First-principles data

According to r2SCAN, HgCd3Te4 [P-43m] has a density of 6.16 g/cm^3, an energy relative to competing phases of 4 meV/atom and an E_coh of 2.07 eV per atom.
According to r2SCAN+U, NiV2Te2O10 [P-1] has a density of 5.35 g/cm^3 and an energy relative to competing phases of -9 meV/atom.